VOCl$_{2}$ (space group Imm2) by constrained RPA (on PBEsol's bands without spin) -> Hubbard parameter U of the frontier d bands in the constrained random-phase approximation 3.6 eV, cRPA Hund's coupling J for the frontier d bands 0.34 eV, frontier d-band interaction-to-bandwidth ratio U/W (cRPA) 0.79, interionic electron-transfer cost normalised to the hopping-induced spread of the orbitals 2.32
KTiF$_{4}$ (space group P4/mmm) by constrained RPA (on PBEsol's bands without spin) -> Hubbard parameter U of the frontier d bands in the constrained random-phase approximation 7.1 eV, cRPA Hund's coupling J for the frontier d bands 0.48 eV, frontier d-band interaction-to-bandwidth ratio U/W (cRPA) 4.22, interionic electron-transfer cost normalised to the hopping-induced spread of the orbitals 4.28
AgAs$_{2}$O$_{6}$ (space group C2/m), bands: r2scan by constrained RPA (on r2SCAN's bands without spin) -> Hubbard parameter U of the frontier d bands in the constrained random-phase approximation 1.7 eV, frontier d-band interaction-to-bandwidth ratio U/W (cRPA) 1.37, interionic electron-transfer cost normalised to the hopping-induced spread of the orbitals 1.49
Cs$_{7}$Fe$_{2}$F$_{11}$ (space group I4/mmm) by constrained RPA (on PBEsol's bands without spin) -> Hubbard parameter U of the frontier d bands in the constrained random-phase approximation 7.0 eV, cRPA Hund's coupling J for the frontier d bands 0.60 eV, frontier d-band interaction-to-bandwidth ratio U/W (cRPA) 3.90, interionic electron-transfer cost normalised to the hopping-induced spread of the orbitals 7.75
CrB$_{3}$O$_{6}$ (space group P6$_{3}$/mmc), bands: r2scan by constrained RPA (on r2SCAN's bands without spin) -> Hubbard parameter U of the frontier d bands in the constrained random-phase approximation 5.6 eV, cRPA Hund's coupling J for the frontier d bands 0.53 eV, frontier d-band interaction-to-bandwidth ratio U/W (cRPA) 2.62, interionic electron-transfer cost normalised to the hopping-induced spread of the orbitals 3.24
BaNi$_{2}$F$_{6}$ (space group Fm$\bar{3}$m) by constrained RPA (on PBEsol's bands without spin) -> Hubbard parameter U of the frontier d bands in the constrained random-phase approximation 7.9 eV, cRPA Hund's coupling J for the frontier d bands 0.65 eV, frontier d-band interaction-to-bandwidth ratio U/W (cRPA) 3.27, interionic electron-transfer cost normalised to the hopping-induced spread of the orbitals 4.66
VOF2 (space group P4mm), bands: r2scan by constrained RPA (on r2SCAN's bands without spin) -> Hubbard parameter U of the frontier d bands in the constrained random-phase approximation 6.1 eV, cRPA Hund's coupling J for the frontier d bands 0.44 eV, frontier d-band interaction-to-bandwidth ratio U/W (cRPA) 1.07, interionic electron-transfer cost normalised to the hopping-induced spread of the orbitals 3.78
Cs$_{12}$Ag$_{6}$F$_{19}$ (space group P1), bands: r2scan by constrained RPA (on r2SCAN's bands without spin) -> Hubbard parameter U of the frontier d bands in the constrained random-phase approximation 2.6 eV, frontier d-band interaction-to-bandwidth ratio U/W (cRPA) 29.28, interionic electron-transfer cost normalised to the hopping-induced spread of the orbitals 29.73
MoF3 (space group P63/mcm), bands: r2scan by constrained RPA (on r2SCAN's bands without spin) -> Hubbard parameter U of the frontier d bands in the constrained random-phase approximation 5.8 eV, cRPA Hund's coupling J for the frontier d bands 0.43 eV, frontier d-band interaction-to-bandwidth ratio U/W (cRPA) 3.51, interionic electron-transfer cost normalised to the hopping-induced spread of the orbitals 4.53
CuGeO$_{3}$ (space group Pnma), bands: r2scan by constrained RPA (on r2SCAN's bands without spin) -> Hubbard parameter U of the frontier d bands in the constrained random-phase approximation 3.1 eV, frontier d-band interaction-to-bandwidth ratio U/W (cRPA) 1.85, interionic electron-transfer cost normalised to the hopping-induced spread of the orbitals 2.01
VBr$_{2}$ (space group P$\bar{3}$m1), bands: r2scan by constrained RPA (on r2SCAN's bands without spin) -> Hubbard parameter U of the frontier d bands in the constrained random-phase approximation 4.0 eV, cRPA Hund's coupling J for the frontier d bands 0.44 eV, frontier d-band interaction-to-bandwidth ratio U/W (cRPA) 3.38, interionic electron-transfer cost normalised to the hopping-induced spread of the orbitals 3.59
V4SeS8I4 (space group P4/nmm), bands: r2scan by constrained RPA (on r2SCAN's bands without spin) -> Hubbard parameter U of the frontier d bands in the constrained random-phase approximation 1.7 eV, frontier d-band interaction-to-bandwidth ratio U/W (cRPA) 2.33, interionic electron-transfer cost normalised to the hopping-induced spread of the orbitals 2.00
Rb$_{3}$CrF$_{6}$ (space group Fm$\bar{3}$m) by constrained RPA (on PBEsol's bands without spin) -> Hubbard parameter U of the frontier d bands in the constrained random-phase approximation 6.7 eV, cRPA Hund's coupling J for the frontier d bands 0.52 eV, frontier d-band interaction-to-bandwidth ratio U/W (cRPA) 55.10, interionic electron-transfer cost normalised to the hopping-induced spread of the orbitals 69.52